Computed values

Compound; Symmetry; Case; Functional; Cell volume per atom [Å³ per atom]
CdMg4SSe4; I-4m2; -; DFT-LDA; 25.5
ordered Ga₀.₅Al₀.₅O; R3̄m; uniaxially strained by +1.2% along [11̄00]; PET-MAD-S 1.6 (machine-learned potential); 10.3